an O vacancy with added H near the interface of amorphous SiO2 on amorphous InGaZnO4 (model 2), 3.4 Å into the amorphous InGaZnO4 from interface 2 by DFT-r2SCAN (remark: one site in one model; includes a wider rearrangement of the stack; a lower structure may be missing; the passivant doesn't stay bonded at the defect; its depth differs with its charge; not checked against measurements) → binding energy relative to interstitial H 5.0 Å into amorphous InGaZnO₄, bound positive, Fermi level at the amorphous InGaZnO₄ valence band edge 0.35 eV